Calculated properties

crystal & space group & method & remark & formation energy referenced to the Fm$\bar{3}$m phases of Ba$_2$NiMoO$_6$ and Sr$_2$NiMoO$_6$ [meV/atom] \\
\hline
BaSrNiMoO$_6$ & F$\bar{4}$3m, No. 216 & AM05 & doubtful: the cell and its end members may not have kept one structure & 6.033 \\